Computed values

tetragonal SnSi4C3Ge2 (100) (I-4m2), t_film = 6.9 Å by PET-OMat-S (machine-learned potential) => surface energy 1.14 J/m2
TiTa2Nb2N5 (C2/m), (100) surface, 6.9 Å film by GGA-PBE (remark: doubtful: it includes the strain energy of another functional's geometry) => surface energy 1.79 J/m2
CdSiNSb (P3m1), (11-20) surface, 9.8 Å film by r²SCAN => surface energy 0.40 J/m2
rhombohedral RuZrN2 (11-20) (R-3m), t_film = 8.2 Å by MACE-MPA-0 (machine-learned potential) => surface energy 1.46 J/m2
orthorhombic WGeSi (010) (Cmmm), t_film = 4.0 Å by r²SCAN (remark: doubtful: it includes the strain energy of another functional's geometry) => surface energy 1.97 J/m2
orthorhombic platinum silicide (100), t_film = 5.6 Å by GGA-PBEsol => surface energy 1.74 J/m2
m-lithium zirconate (010), t_film = 9.1 Å by GGA-PBE => surface energy 2.18 J/m2
Ti2PtPdSi2 (Pmn21), (100) surface, 7.6 Å film by RPBE (remark: doubtful: it includes the strain energy of another functional's geometry) => surface energy 2.01 J/m2